DFT results

Sc4O4SeS in Pmmn; HSE06 hybrid DFT; computed minimum direct band gap 3.27 eV
CoRhO2(OH)2 in Cm, No. 8; HSE06 hybrid DFT; computed minimum direct band gap 1.90 eV
BaSrCu4O4 in I-4m2, No. 119; HSE06 hybrid DFT; computed minimum direct band gap 2.94 eV
SnCl2 in P4/nmm, No. 129; HSE06+D3; computed minimum direct band gap 3.79 eV; theoretical density 4.31 g/cc; E_compound − E_competing phases 93 meV atom⁻¹; vs expt.: SnCl2 (Pnma): band gap = 3.9 eV; SnCl2 (phase not stated): density = 3.95 g/cm³ (orthorhombic)